{"formula": "Ti2Zn3Si", "sg": "P4mm", "xc": "r2SCAN", "formation energy [eV per atom]": -0.3}
{"formula": "Y2Zr2O7 (yttrium zirconate)", "sg": "Cm", "expt.": "Y2Zr2O7 (Fm-3m): formation enthalpy -985.18 kcal/mol (298 K)", "xc": "r2SCAN", "formation energy [eV per atom]": -3.8}
{"formula": "Gd2IrO5", "sg": "P-1", "xc": "r2SCAN", "formation energy [eV per atom]": -2.5}
{"formula": "Rh2Pd3Bi4", "sg": "P21/m", "xc": "r2SCAN+rVV10", "formation energy [eV per atom]": -0.2}
{"formula": "HfSi6", "sg": "Pmn21", "xc": "r2SCAN", "formation energy [eV per atom]": 0.0}
{"formula": "RaOs2O6", "sg": "P212121", "xc": "r2SCAN", "formation energy [eV per atom]": -1.6}
{"formula": "VSbS3", "sg": "Pnma", "xc": "r2SCAN+rVV10", "formation energy [eV per atom]": -0.8}
{"formula": "SiTeSe", "sg": "P21/c", "xc": "r2SCAN+rVV10", "formation energy [eV per atom]": -0.3}
{"formula": "Sr2MnRuO6", "sg": "P2/c", "xc": "HSE06", "formation energy [eV per atom]": -2.1}
{"formula": "Zn3Ge3N4", "sg": "P1", "xc": "r2SCAN", "formation energy [eV per atom]": -0.2}
{"formula": "CoNi2Cu", "sg": "P4/mmm", "xc": "r2SCAN", "formation energy [eV per atom]": 0.1}
{"formula": "Al2VO4", "sg": "C2", "xc": "HSE06", "formation energy [eV per atom]": -2.9}
{"formula": "zinc-blende germanium carbide", "sg": "F-43m", "xc": "r2SCAN+rVV10", "formation energy [eV per atom]": 0.3}
{"formula": "SrCoSb2S5", "sg": "P21", "xc": "r2SCAN", "formation energy [eV per atom]": -0.7}
{"formula": "Ru2IrO6", "sg": "Pnnm", "xc": "r2SCAN", "formation energy [eV per atom]": -1.1}
{"formula": "Cr3TeSe2", "sg": "Cmcm", "xc": "r2SCAN+rVV10", "formation energy [eV per atom]": -0.6}
{"formula": "Li7Mn9Rh7O32", "sg": "Cm", "xc": "r2SCAN+U", "formation energy [eV per atom]": -1.7}
{"formula": "NbV2O6", "sg": "P1", "xc": "r2SCAN+U", "formation energy [eV per atom]": -2.6}
{"formula": "PtSi3", "sg": "P-3m1", "xc": "r2SCAN", "formation energy [eV per atom]": -0.3}
{"formula": "AlN (aluminum nitride)", "sg": "P63/mmc", "expt.": "AlN (hexagonal, P63mc): formation enthalpy -318 kJ/mol (298 K)", "xc": "r2SCAN", "formation energy [eV per atom]": -1.3}
{"formula": "Cu3PdO4", "sg": "Pmmm", "xc": "r2SCAN+U", "formation energy [eV per atom]": -0.8}
{"formula": "HP-bismuth(III) oxide", "expt.": "Bi2O3 (α (bismite), P21/c): formation enthalpy -573.9 kJ/mol, or -1.1896 eV/atom (298 K)", "xc": "optB86b-vdW", "formation energy [eV per atom]": -1.3}
{"formula": "BaSr3Si2", "sg": "Pmn21", "xc": "SCAN", "formation energy [eV per atom]": -0.4}
{"formula": "Nb2V4InSn", "sg": "P4/mmm", "xc": "r2SCAN", "formation energy [eV per atom]": -0.1}
{"formula": "BaTiAs2", "sg": "R-3m", "xc": "r2SCAN", "formation energy [eV per atom]": -1.1}
{"formula": "LiCu3Mn5O12", "sg": "I212121", "xc": "r2SCAN+U", "formation energy [eV per atom]": -1.6}
{"formula": "NiAl6", "sg": "I4/mmm", "case": "no spin", "xc": "r2SCAN", "formation energy [eV per atom]": -0.2}
{"formula": "Co3RhSi2", "sg": "R-3m", "xc": "r2SCAN", "formation energy [eV per atom]": -0.4}
{"formula": "ScCr2Co", "sg": "Imma", "xc": "r2SCAN", "formation energy [eV per atom]": -0.1}
{"formula": "K2CuMn2(SeH)Se3", "sg": "Aem2", "xc": "r2SCAN", "formation energy [eV per atom]": -0.9}
{"formula": "Pb2TiO5", "sg": "Ima2", "xc": "r2SCAN+rVV10", "formation energy [eV per atom]": -2.0}
{"formula": "Sc2FeRh4SiB2", "sg": "P4/mbm", "xc": "r2SCAN", "formation energy [eV per atom]": -0.9}